Calculations on the reaction MoO2Br2* + SiH3* → MoO2Br* + SiH3Br* on Si-terminated Mo3Si(110) with r2SCAN+rVV10//rev-vdW-DF2 (remark: this method puts whole depositions too far uphill) yield a surface reaction energy ΔE, each adsorbate in its own cell of 0.15 eV.
With ωB97X-D3(BJ), we obtain for gaseous Ga(CH2tBu)Cl2 (name: dichloro(neopentyl)gallium) a Hirshfeld atomic charge of Ga of 0.50 e, a Hirshfeld charge on the neopentyl ligand of -0.05 e and a Hirshfeld partial charge on each chlorine atom of -0.22 e.